Simulation summary

Pca2_1 Hf₀.₅Zr₀.₅O₂ (101) slab in vacuum (3 cation layers), clean slab, c as the polar axis, Hf layers alternating with Zr layers, sides named by the initial, as-cut polarization | HSE06 on r2SCAN+rVV10 geometries (remark: not checked against measurements; the film left that phase as it relaxed, and what it became depends on the search; the k-mesh can miss a band edge) | surface ionization energy at the positive end of the polarization: 7.82 eV | ionisation potential at the negatively polarised face: 7.74 eV | electron affinity of the positive polar surface: 2.86 eV | EA (negative polar face): 2.78 eV | theoretical E_gap (counting any surface states): 4.96 eV
freestanding ZrO₂ membrane with (010) faces and 6 cation layers, derived from the monoclinic P21/c polymorph, biaxial strain ε = -3%, bare surfaces | HSE06 on r2SCAN+rVV10 geometries (remark: not checked against measurements; the k-mesh can miss a band edge) | ionisation potential averaged over the two faces: 9.11 eV | E_vac − E_CBM averaged over both faces: 4.02 eV | theoretical E_gap (counting any surface states): 5.09 eV
free-standing (101) slab of nonpolar orthorhombic (Pbcn) HfO₂ with 5 cation layers, orientation given in the axes of a 4.9 × 5.7 × 5.2 Å cell, both faces clean | one-shot HSE06 on r2SCAN+rVV10 orbitals and geometries (remark: this method missed its lab check; the k-mesh can miss a band edge) | ionization energy from the bulk VBM averaged over both surfaces: 7.47 eV